Simulation summary

Calculations on the etch step (*Si)2CCl2 + HCl(g) → (*Si)CHCl2 + *SiCl (HCl breaking the C-Si back bond; once the site has reacted with 1 Cl2; C in place of the reacting Si atom) on Cl/Si(100)-(2×1) with Cl-Si-Si-Cl dimers (supercell cross-section 1.18 nm²) with transition-state theory on rev-vdW-DF2//r2SCAN+rVV10 (remark: r2SCAN+rVV10 missed its lab check on barriers; a lower path may exist; includes the strain of a crowded layer) yield a log10 of the rate of crossing the barrier in s⁻¹ (from the gas at 1 Torr, per free site, 25 °C) of -28.4, a log10 of the rate of crossing the barrier in s⁻¹ (from the gas at 1 Torr, per free site, 250 °C) of -14.9, a log10 of the rate of crossing the barrier in s⁻¹ (from the gas at 1 Torr, per free site, 600 °C) of -7.6, a log10 of the rate constant of crossing the barrier in s⁻¹ (from the adsorbed state, 25 °C) of -22.7 and a log10 of the rate constant of crossing the barrier in s⁻¹ (from the adsorbed state, 250 °C) of -8.5.